transition-state theory on r2SCAN+rVV10 run on adsorbed Al monomer on compressively strained Cu(100) (1.5%, biaxial) (remark: not checked against measurements) finished: hop frequency per pathway in the easiest direction at 25 °C = 3000 s⁻¹, hop frequency per pathway in the easiest direction at 100 °C = 230000 s⁻¹, hop frequency per pathway in the easiest direction at 250 °C = 3.1e+07 s⁻¹, hop frequency per pathway in the easiest direction at 400 °C = 4.8e+08 s⁻¹